Simulation summary

Formula & Space group & System & measured & Functional & Remark & Result \\
\hline
ordered Hg$_{0.5}$Mg$_{0.5}$S$_{0.75}$Se$_{0.25}$ & Pmm2 & - & - & hybrid DFT (HSE06) & - & lowest Γ-point phonon frequency excluding acoustic modes (imaginary reported as negative) 27.95 cm⁻¹ \\
CsK$_{4}$CuO$_{2}$Se & P4/mmm & under uniaxial strain of -0.75% in the [001] direction & - & hybrid DFT (HSE06) & - & calculated band gap 2.57 eV \\
Al$_{2}$S$_{3}$ & P3m1 & at the lattice parameters of Al$_{2}$Se$_{3}$ & unstrained Al2S3 (wurtzite): band gap 4.1 eV (298 K) & DFT (LDA) & - & calculated band gap 1.96 eV \\
Ca3SeTe2 & P-3m1 & - & - & MACE-MPA-0 (machine-learned potential) & without LO-TO splitting & highest optical phonon frequency at Γ 219 cm⁻¹ \\
Li$_{2}$TiN$_{2}$ & P$\bar{3}$m1 & uniaxially strained by +2.4% along [1$\bar{1}$00], zero transverse strain & - & rev-vdW-DF2 & - & energy relative to the unstrained structure 5.593 meV atom⁻¹; uniaxial stress (+ tensile, − compressive) 8.193 GPa \\
LiCo2Ge & I4/mmm & - & - & PBEsol+DMFT & - & calculated band gap 0.00 eV \\
BiSnSbTe$_{4}$ & R3m & - & - & DFT (r2SCAN) & - & calculated E$_{g}$^dir 0.542 eV \\
ordered Mg$_{0.25}$Zn$_{0.75}$Se$_{0.75}$Te$_{0.25}$ & Amm2 & -3% isotropic strain within the (001) plane & - & DD-r²SCANH & - & calculated E$_{g}$^dir 2.567 eV \\